Formula, Space group, System, Functional, Computed band gap [eV]
C14 Mn2Zr(10-10) surface, "P63/mmc, hexagonal", 4.2 Å slab, PBEsol, 0.0